Crystal, Symmetry, System, Functional, Remark, Result
amorphous In-Ga-Zn oxide (In:Ga:Zn = 5:1:6), -, "O atom (bonded to 1 In and 3 Zn; 2.63 Å from the defect) at an O vacancy with one H 2.1 Å away (charge -1; as H on metal; the missing O was bonded to 2 In and 2 Zn; the metals nearest to the vacant site are In at 1.4 Å, Zn at 2.2 Å, Zn at 2.6 Å, Zn at 2.7 Å and In at 2.7 Å)", LAK on r2SCAN geometries, "such values missed their lab check; a learned potential made the glass; the structure isn't a minimum in HSE06; it may ionize in a larger cell; metals trap two of the electrons, and in HSE06 such forms are almost never as stable as charge +1", C_Q(¹⁷O) -1.27 MHz
monoclinic HfO2(-111) with hydroxyl coverages of 2.3 OH/nm² (terminal) and 2.3 OH/nm² (bridging), -, "reaction O-H* + CoCp(CO)2 → O-Co(CO)2* + CpH (first ligand exchange), 1.31 nm² simulation cell", rev-vdW-DF2//r2SCAN+rVV10, r2SCAN+rVV10 missed its lab check on barriers; a spin crossing wasn't calculated; its electronic state is in doubt; the barrier may be largely the molecule's release from another site, Ea from the adsorbed state 1.64 eV; ETS − E(separated reactants) 0.87 eV; reverse barrier (largest rise from a minimum to a saddle) 0.68 eV
α-cristobalite SiO2(101) slab bearing 4.9 single silanols (≡Si-OH) per square nanometer of surface, -, "band of the antisymmetric C-H stretch of CH3 bonded to C (the lower in wavenumber of 2 such; one mode per cell) at the reacting site after the step O-MoCl4* + BEt3 → O-MoEtCl3* + BEt2Cl (earlier: MoCl5 binds at O-H and loses Cl as HCl), slab model with a cell area of 1.6 nm²", rev-vdW-DF2, the product may have lower forms, bond length averaged over the stretching bonds 1.105 Å
monoclinic zirconia, -, "O–Nb defect pair (O_{i}–Nb_{Zr}), charge 0, spin 1/2, about C1 symmetry, nucleus: Zr with 8 O at 2.05 to 2.38 Å, 2.19 Å from the atom with the most spin", r2SCAN on HSE06 geometries, this charge is never the stable one; the isotropic part is numerically unsure by about 3 MHz; the isotropic part lacks core polarization; in a test radical the isotropic part was over 25% off the all-electron value, a_iso(⁹¹Zr) 11.0 MHz
initial complex formed between TaBr3F2 and HF in the gas phase before protolytic cleavage to TaBr2F3 and HBr, -, spin-zero state, PW6B95-D3(BJ)//ωB97X-D3(BJ), not checked against measurements, ΔH(298 K) relative to separated reactants -25.9 kJ/mol
"GaN:Ca,Nb (8.33 and 4.17 cat%, respectively), layered hexagonal structure with the layers fixed flat", -, "zero stress, one Ga42Ca4Nb2N48 special quasirandom structure (SQS)", r2SCAN+rVV10, -, mean Bader charge on Ga atoms 1.69 e; mean Bader charge on Ca atoms 1.43 e; mean Bader charge on Nb atoms 2.38 e; mean Bader charge on N atoms -1.69 e
CH3OH(ads) on CH2CHCH2-precovered Ir(111) with a CH2CHCH2 areal density of 2.9 × 10^14 cm⁻², -, periodic surface cell of 1.03 square nanometres, r2SCAN+rVV10//rev-vdW-DF2, the same calculation in rev-vdW-DF2 missed its lab check on clean surfaces, binding energy to the surface (negative if bound) -0.61 eV
AlF + H → Al + HF (all species adsorbed on Al-terminated Ni2Al3(10-11)), -, -, rev-vdW-DF2, this method puts whole depositions too far uphill, reaction energy with each species adsorbed separately 1.93 eV
cubic ZrN (zirconium nitride), No. 225, "tensile axis [100], superimposed isotropic tension held at 2 GPa, remaining stresses relaxed, with the hydrostatically expanded crystal as the stress and strain reference", r2SCAN meta-GGA, -, "bond distance r_Zr–N (bond with the largest elongation, ε_tensile = 0%) 2.299 Å; bond distance r_Zr–N (bond with the largest elongation, ε_tensile = 1%) 2.322 Å; bond distance r_Zr–N (bond with the largest elongation, ε_tensile = 2.5%) 2.356 Å; bond distance r_Zr–N (bond with the largest elongation, ε_tensile = 5%) 2.414 Å; bond distance r_Zr–N (bond with the largest elongation, ε_tensile = 7.5%) 2.471 Å"
cubic MgO (magnesium oxide), No. 225, "Tc replacing Mg (TcMg), overall spin moment 1 μB when the defect charge is 0, 0 μB when it is -1", r2SCAN meta-GGA, -, configuration coordinate displacement ΔQ for the 0/-1 transition 1.11 amu^½ Å; ΔR_max between charge states 0 and -1 0.09 Å
amorphous phase of In-Ga-Zn-O with 2:3:1 cation stoichiometry, -, "Ga atom (bonded to 4 O; 3.49 Å from the defect) at an O vacancy (charge 0; the missing O was bonded to 1 In and 2 Ga; nearest metals Ga at 1.7 Å, Ga at 1.8 Å, In at 2.6 Å, In at 3.2 Å and Zn at 3.5 Å)", LAK on r2SCAN geometries, such values missed their lab check; a learned potential made the glass, ⁷¹Ga QCC (C_Q) 27.2 MHz
TiAl, P4/mmm, "L10 structure, in uniaxial strain normal to (110), lateral lattice held", RPBE, past the first instability in r2SCAN, true stress at 12% elongation 14.3 GPa; true stress at 15% elongation 16.0 GPa; true stress at 18% elongation 17.2 GPa; true stress at 21% elongation 17.8 GPa; true stress at 24% elongation 18.1 GPa; true stress at 27% elongation 18.1 GPa